DFT results

According to ωB97X-D3(BJ), the TS of the protolysis MoO2F2(g) + CH3OH(g) → MoO2(CH3O)F(g) + HF(g) (via the spin-singlet route) has an incipient H–F bond distance of 1.11 Å and a forming-bond H-F Mayer BO of 0.54.
According to RPBE//rev-vdW-DF2, the step from cyclo[C(O)CH2CHCHCHCHCHCH]* and O* (initial state) to cyclo[C(O)CHCHCHCHCHCHCH]* and OH* (final state) on the Cu(111) facet (remark: not checked against measurements) has a ΔrE for separately adsorbed species of -0.30 eV.
According to ωB97X-D3(BJ), the transition state of the gas-phase silylation Co(CH2CHCH2)(CO)3 + SiH4 → Co(SiH3)(CO)3 + CH3CHCH2 (singlet path) has an imaginary frequency magnitude of 752 1/cm, a Co–H distance for the extra bond between the two reactants of 1.46 Å, a Mayer bond order of the extra cobalt–hydrogen bond connecting the two reactant fragments of 0.58 and a Hirshfeld charge of the first reactant fragment of 0.02 e.
According to r2SCAN+rVV10, N/α-Al2O3(0001) (bare surface) (areal density of adsorbates: 0.73 nm⁻²) has a distortion energy of the surface on adsorption of 0.82 eV, an adsorbate-slab interaction energy, excluding deformation energies of -1.81 eV, a nonlocal dispersion contribution to the adsorption energy of -0.09 eV, a ΔZPE of adsorption of 0.08 eV and a highest normal-mode wavenumber of the adsorbate in the harmonic approximation of 867 1/cm.
At the r2SCAN+rVV10 level, a 5-layer stack of WS2 in AbA BcB CbC BcB CbC stacking (registry given bottom first, anions in caps) (remark: not checked against measurements) shows a valence band maximum at the Γ point with respect to the top-surface vacuum level of -5.335 eV, a layer-projected weight of the valence band maximum (VBM) on layer 1 from the bottom of 5 %, a layer-projected weight of the valence band maximum (VBM) on layer 2 from the bottom of 26 %, a layer-projected weight of the valence band maximum (VBM) on layer 3 from the bottom of 38 %, a layer-projected weight of the valence band maximum (VBM) on layer 4 from the bottom of 26 % and a layer-projected weight of the valence band maximum (VBM) on layer 5 from the bottom of 6 %.
According to RPBE//rev-vdW-DF2, NO adsorbed on Si-terminated Mo5Si3(110) (remark: the same calculation in rev-vdW-DF2 missed its lab check) has an energy of adsorption (negative = exothermic) of -1.98 eV and a formation energy w.r.t. NH3(g) + H2O(g) + H2(g) of 2.12 eV.
According to r2SCAN+rVV10, the reaction Si-N + HCl → Si-Cl + H-N of one molecule with one Si-N bond in amorphous Si3N4 (at one 1.65 Å bond picked as typical, with the attacked Si bonded to 4 N, and the leaving N to 2 Si at an angle of 129° to the bond, before the molecule comes) (remark: a learned potential made the glass) has a QTAIM charge of the attacked Si center of 3.11 e and an AIM charge on the departing nitrogen atom of -2.23 e.
At the r2SCAN-D4//ωB97X-D3(BJ) level, the gas-phase dissociation YCl2(SH) → YCl(SH) + Cl (remark: not checked against measurements) shows an energy required to break the bond at T = 0 K of 5.41 eV.
At the LAK + defect scattering theory level, interstitial B (B_i) in TiSi2 (#70) (a shortest, b intermediate, c longest) (remark: not checked against measurements) shows an average residual resistivity per at.% over crystal directions, dilute limit of 5.96 μΩ cm per at.%.
According to optB88-vdW//rev-vdW-DF2, Al(hfac)(CH3)2 adsorbed on Rh(111) (hfac: hexafluoroacetylacetonate) (remark: the same calculation in rev-vdW-DF2 missed its lab check; a bond is so stretched that an adsorbate may be little more than its pieces; some starts fell apart, so it may be short-lived) has an energy of adsorption (negative = exothermic) of -2.55 eV and a formation energy relative to Al(s), CH4(g), H2O(g), HF(g) and H2(g) of 6.11 eV.
At the r²SCAN level, a Zn atom (bonded to 4 O at 1.91 to 1.95 Å) in InGaZnO4 (amorphous, quench rate = 270 K/ps) (defect-free quenched configuration #3) (remark: such values missed their lab check; a learned potential made the glass) shows a ⁶⁷Zn C_Q of 13.0 MHz and a ηQ of 0.45.
According to HSE06, MgOs3B4 (#63) (r2SCAN-relaxed structure, a < c < b) has a ballistic conductance per unit area across the (001) plane of 0.565 ×10¹⁵ S/m², a ballistic conductance per unit area across the (100) plane of 0.422 ×10¹⁵ S/m², a ballistic conductance per unit area across the (010) plane of 0.168 ×10¹⁵ S/m², a ballistic conductance per unit area across the (110) plane of 0.410 ×10¹⁵ S/m², a ballistic conductance per unit area across the (101) plane of 0.446 ×10¹⁵ S/m² and a ballistic conductance per unit area across the (011) plane of 0.466 ×10¹⁵ S/m².